According to r2SCAN+rVV10, the etch step (*Ge)3Ge(OH) + H2O(g) → (*Ge)2Ge(OH)2 + *GeH (H2O breaking the Ge-Ge back bond) on H-covered Ge(111) with one adatom bound to each topmost Ge (simulation box with 1.25 nm² in-plane area) has a length of the newly formed Ge–O bond in the product of 1.80 Å and a length of the newly formed Ge–H bond in the product of 1.54 Å.
According to r2SCAN+rVV10, the etch step (*Ge)(*Si)(*SiH)GeH + H2O(g) → (*Ge)(*SiH)GeH(OH) + *SiH (H2O breaking the Ge-Si back bond) on Si0.5Ge0.5(100)-(2×1), with one H on each dimer atom (at the Ge that starts bonded to H at 1.54, Si at 2.40, Si at 2.46 and Ge at 2.44 Å, whose 2.40 Å bond breaks, 1.22 nm² cell) (remark: one random arrangement of the alloy) has a length of the newly formed Ge–O bond in the product of 1.81 Å and a length of the newly formed Si–H bond in the product of 1.48 Å.
According to r2SCAN+rVV10, the reaction O-H* + GeCl4 + pyridine → O-GeCl3* + pyridine·HCl (first ligand exchange) on SiO2(101) (α-cristobalite, 4.9 single silanols/nm²) (simulation box cross-sectional area: 1.63 nm2) has a length of the newly formed Ge–O bond in the product of 1.74 Å.